DFT results

ZrTaN2 (space group C2/m); PET-OMAD-S (machine-learned potential); atomic volume 11 Å³ per atom
Mo2Si4TiV (space group Pmm2); DFT (PBEsol); theoretical band gap Eg 0.0 eV
indium monoselenide, ultrathin sheet, bilayer, 0° twist, Se atop Se; r2SCAN meta-GGA; IP 6.0 eV
tungsten disulphide, ultrathin sheet; rev-vdW-DF2; ΔEf -0.9 eV atom⁻¹
Ga2SeTe, ultrathin sheet; rev-vdW-DF2 (remark: doubtful); electron affinity (EA) 4.5 eV
BiSbSnTe4, ultrathin sheet, bilayer, 180° twist, Te on top of Te; HSEsol (remark: doubtful); electron affinity (EA) 4.6 eV
MgS3Si, ultrathin sheet, bilayer, 0° twist, S atop S; rev-vdW-DF2; unit cell dimension a 3.445 Å; ⟨dNN⟩ 2.376 Å; out-of-plane distance between the outermost atoms 15.59 Å; distance between the centres of the two layers 9.558 Å
Cr2N2NbRu (space group P4mm); DFT (PBEsol); density of electronic states g(E) within roughly 0.4 eV on either side of the Fermi level 0.739 states/eV per atom; electron spin polarization in an energy window around EF -4.03 %; maximum atom-resolved spin moment 0.438 μ_B
GaInSb2 (space group P3m1), superlattice, 2/2 stacking; DFT (PBEsol); atomic volume 32 Å³ per atom
Pb2S2SeSn2Te (space group Pm), superlattice, 1/1 stacking; PET-MAD-S 1.6 (machine-learned potential); bulk modulus 22 GPa
molybdenum ditelluride, ultrathin sheet, bilayer, one layer rotated by 180°, Te at the hollow site; DFT-LDA; IP 5.1 eV
AlCoCu (space group P3m1); DFT (PBEsol); net magnetization 0.4 μB per atom
S2SeTeZr2 (space group Cm); r2SCAN+D3(BJ); ΔEf -1.6 eV atom⁻¹
SSeTi, ultrathin sheet, two monolayers in the same orientation, sulfur above titanium; rev-vdW-DF2; theoretical band gap Eg 0.0 eV
CrPI, sheet; MACE-MPA-0 (machine-learned potential) (remark: doubtful: it includes the strain energy of another functional's geometry); ΔEf 0.0 eV atom⁻¹
Al3Ga3Sb2As4 (space group Pm), 1 + 1 superlattice; DFT (PBE); theoretical density 4.469 g/cm3; ⟨dNN⟩ 2.516 Å; unit cell dimension a 7.230 Å; b-axis length 4.179 Å; unit cell dimension c 10.25 Å; conventional-cell β 90.09 °
AuCuPd (space group P2/m), superlattice, 1/1 stacking; DFT (PBEsol); atomic volume 14 Å³ per atom
MgZnSe2 (space group Pmc21), 1 + 1 superlattice; DFT (PBEsol); ΔEf -0.9 eV atom⁻¹
A15 Nb3Ga (space group Pm-3n); LAK; density of electronic states g(E) within roughly 0.4 eV on either side of the Fermi level 1.133 states/eV per atom
BiNa2S3SbTe (space group Cm), superlattice, 1/1 stacking; BLYP; theoretical band gap Eg 0.9 eV
boron antimonide, ultrathin sheet, bilayer, one layer rotated by 180°, Sb at the hollow site; DFT-LDA; interlayer binding energy of the bilayer 1.134 J/m2
AgAuO (space group Cmme); HSE06@PBE; theoretical band gap Eg 1.6 eV
CoCuFe4Ni2 (space group P4/mmm), superlattice, 1/1 stacking; DFT (PBE); ΔEf 0.0 eV atom⁻¹
MoSeTe, ultrathin sheet; SevenNet-l3i5+D3(BJ) (machine-learned potential); ΔEf -0.4 eV atom⁻¹